DFT results

r2SCAN predicts that Li3VO4·6H2O (R3) has a mean atoms-in-molecules (AIM) basin volume for Li of 3.2 Å3, a mean atoms-in-molecules (AIM) basin volume for V of 7.6 Å3, a mean atoms-in-molecules (AIM) basin volume for O of 19.2 Å3 and a mean atoms-in-molecules (AIM) basin volume for H of 1.6 Å3. r2SCAN gives VNiAs (P-62m) a mean atoms-in-molecules (AIM) basin volume for V of 10.5 Å3, a mean atoms-in-molecules (AIM) basin volume for Ni of 11.8 Å3 and a mean atoms-in-molecules (AIM) basin volume for As of 17.4 Å3. r2SCAN predicts that NbON (Fdd2) has a mean atoms-in-molecules (AIM) basin volume for Nb of 9.2 Å3, a mean atoms-in-molecules (AIM) basin volume for O of 11.9 Å3 and a mean atoms-in-molecules (AIM) basin volume for N of 11.3 Å3. r2SCAN+rVV10 gives ordered Rb$_{2.5}$Li$_{0.5}$Sb (P6$_{3}$/mmc) a mean atoms-in-molecules (AIM) basin volume for Rb of 36.0 Å3, a mean atoms-in-molecules (AIM) basin volume for Li of 5.0 Å3 and a mean atoms-in-molecules (AIM) basin volume for Sb of 82.7 Å3.